When Hf-site La neighboring Hf-site Ta (LaHf–TaHf) in ferroelectric orthorhombic hafnium oxide (charge -1, spin 1/2, about C1 symmetry, nucleus: Ta with 7 O at 1.94 to 2.26 Å, part of the defect and with the most spin) is calculated with HSE06 (remark: transition-metal guests' couplings missed their lab check; the electron may be partly the host's own; the orbital term is left out, and may be large; the isotropic part lacks core polarization; in a test radical the isotropic part was over 25% off the all-electron value), the anisotropic hf constant b(¹⁸¹Ta) (defined by A∥ = a + 2b) is 75.0 MHz.